Computed values

With r²SCAN+rVV10, we obtain for RbAg3HfSe4 (space group P-43m) a DOS effective mass m_d* of the conduction band of 0.29 m_0, an effective density of states in the conduction band at room temperature of 4e+18 cm⁻³, a CB1–CB2 separation of 1.34 eV, an effective mass of holes of 0.85 m_0, a hole DOS effective mass of 2.1 m_0 and a valence band effective density of states N_v at room temperature of 7.7e+19 cm⁻³.